r²SCAN run on NiCrSi (No. 74) finished: volume = 11.9 Å^3/atom